Simulation summary

PET-OMat-S (machine-learned potential) predicts that Sn2Fe3Cr3 (P-6m2) (+2% [0001] uniaxial strain, lateral dimensions fixed) has an energy relative to the unstrained cell of 4.081 meV/atom and a uniaxial stress, positive in tension of 4.497 GPa.
DFT (r2SCAN) predicts that Cs6OCl4 (R-3c) (uniaxial strain ∥ [0001]: +2%) has an energy relative to the unstrained cell of 1.070 meV/atom and a uniaxial stress, positive in tension of 0.439 GPa.
MACE-MPA-0+D3(BJ) (machine-learned potential) gives GaIn3Se4 (P3m1) (-1% (10-10) biaxial strain) an energy relative to the unstrained cell of 1.028 meV/atom and a mean in-plane stress, positive in tension of -0.588 GPa.
DFT (LDA) predicts that Zn3Mg2O5 (Cm) (uniaxial strain ∥ [100]: +1.5%) has an energy relative to the unstrained cell of 1.237 meV/atom and a uniaxial stress, positive in tension of 2.471 GPa.
EAM (force field) predicts that Co4MoTi (F-43m) (uniaxial strain ∥ [111]: +1.5%) has an energy relative to the unstrained cell of 1.892 meV/atom and a uniaxial stress, positive in tension of 3.062 GPa.
PET-OMAD-S (machine-learned potential) gives Al5InN6 (Cm) (uniaxial strain ∥ [100]: -0.5%) an energy relative to the unstrained cell of 0.230 meV/atom and a uniaxial stress, positive in tension of -1.310 GPa.
PET-MAD-S 1.6 (machine-learned potential) gives a sheet of TiPbCl3I3 (in-plane strain: +0.8%, biaxial) an energy relative to the unstrained cell of 0.310 meV/atom and a mean in-plane stress, positive in tension of 0.103 N/m.
r2SCAN+D3(BJ) predicts that W2V2S5Te3 (Cm) (-1.2% biaxial strain in the (100) plane) has an energy relative to the unstrained cell of 4.193 meV/atom and a mean in-plane stress, positive in tension of -2.595 GPa.
DFT-PBE gives SrAl2HfO6 (Imm2) (-3% uniaxial strain along [100]) an energy relative to the unstrained cell of 8.120 meV/atom and a uniaxial stress, positive in tension of -8.096 GPa.
MACE-MPA-0 (machine-learned potential) gives LuNi2B2C (I4/mmm) (+0.75% uniaxial strain along [110]) an energy relative to the unstrained cell of 0.521 meV/atom and a uniaxial stress, positive in tension of 2.091 GPa.
PET-MAD-S 1.6 (machine-learned potential) gives anti-ReO3 tricopper nitride (uniaxial strain ∥ [001]: -2.4%) an energy relative to the unstrained cell of 6.820 meV/atom and a uniaxial stress, positive in tension of -6.937 GPa.
DFT-PBEsol gives GaN (gallium mononitride) (uniaxial strain ∥ [1-100]: +2%) an energy relative to the unstrained cell of 3.993 meV/atom and a uniaxial stress, positive in tension of 5.771 GPa.
SevenNet-l3i5 (machine-learned potential) predicts that Mg10TlGa (C2) (-3% biaxial strain in the (001) plane) has an energy relative to the unstrained cell of 4.947 meV/atom and a mean in-plane stress, positive in tension of -1.173 GPa.
PET-OMAD-S+D3(BJ) (machine-learned potential) predicts that wurtzite indium monophosphide (-1% (0001) biaxial strain) has an energy relative to the unstrained cell of 2.156 meV/atom and a mean in-plane stress, positive in tension of -1.436 GPa.
MEAM (force field) predicts that L12 Ni3Pt (Pm-3m) (+2.25% biaxial strain in the (001) plane) has an energy relative to the unstrained cell of 9.186 meV/atom and a mean in-plane stress, positive in tension of 5.333 GPa.
Stillinger-Weber (force field) gives a sheet of Mo2SeS3 (in-plane strain: -0.8%, biaxial) an energy relative to the unstrained cell of 1.547 meV/atom and a mean in-plane stress, positive in tension of -1.089 N/m.
DFT-PBE predicts that Ba2Si (dibarium silicide) (Fm-3m) ((001)-plane biaxial strain: +1.5%, cell clamped out of plane) has an energy relative to the unstrained cell of 3.271 meV/atom and a mean in-plane stress, positive in tension of 0.803 GPa.
MACE-MPA-0 (machine-learned potential) predicts that Ni5Co4Fe2Mn (Pmmm) (uniaxial strain ∥ [001]: +1.2%) has an energy relative to the unstrained cell of 0.710 meV/atom and a uniaxial stress, positive in tension of 1.721 GPa.
PET-OMat-S (machine-learned potential) gives Ge3Si3N8 (R3) (+2.25% (0001) biaxial strain) an energy relative to the unstrained cell of 16.07 meV/atom and a mean in-plane stress, positive in tension of 10.45 GPa.
rVV10 gives SnGeO2 (P4/nmm) (-1.5% (001) biaxial strain) an energy relative to the unstrained cell of 4.547 meV/atom and a mean in-plane stress, positive in tension of -2.908 GPa.
PET-OMat-S (machine-learned potential) gives AgLi (P3m1) (+3% [11-20] uniaxial strain, lateral dimensions fixed) an energy relative to the unstrained cell of 2.668 meV/atom and a uniaxial stress, positive in tension of 1.573 GPa.
DFT (LDA) gives SeS2 (selenium disulphide) (C2) (-2% (010) biaxial strain) an energy relative to the unstrained cell of 4.776 meV/atom and a mean in-plane stress, positive in tension of -1.685 GPa.
MACE-MPA-0 (machine-learned potential) predicts that In3B3P5As (P3m1) (uniaxial strain ∥ [0001]: +2%) has an energy relative to the unstrained cell of 2.750 meV/atom and a uniaxial stress, positive in tension of 2.244 GPa.
MACE-MPA-0 (machine-learned potential) gives MgTi4O8 (R-3m) (+0.5% biaxial strain in the (0001) plane) an energy relative to the unstrained cell of 0.555 meV/atom and a mean in-plane stress, positive in tension of 1.509 GPa.